DFT results

## Hg3S2Se (space group P-3m1)
DFT-PBEsol results
atomic volume: 21.1 Å³ per atom

## Ca3Zr3Sn2C2 (space group P-4m2), +0.5% biaxial strain in the (100) plane
DFT-PBEsol results
calculated band gap: 0.00 eV

## InGaCuO4 (space group R3m, no. 160)
DFT-PBEsol results
atomic volume: 11.5 Å³ per atom

## ordered GeS1.25Se0.75 (space group P3m1, no. 156), in the unit cell of Sn4S5Se3
PBE+D3(BJ) results
average distance from each atom to its closest neighbor: 2.555 Å
average of the 6 shortest interatomic distances from the Ge site: 2.558 Å

## Ga3PAs2 (space group I-4m2, no. 119)
DFT-HSE06 results
calculated band gap: 1.85 eV

## Hf3Ge3N8 (space group C2)
PET-MAD-S 1.6 (machine-learned potential) results
remark: without LO-TO splitting
top zone-centre optical mode: 862 cm-1

## Ru2CoNiAl4 (space group R-3m, no. 166)
DFT-PBE results
atomic volume: 12.7 Å³ per atom

## NbSiBi (space group P4/nmm, no. 129)
DFT-PBEsol results
remark: without LO-TO splitting
top zone-centre optical mode: 364 cm-1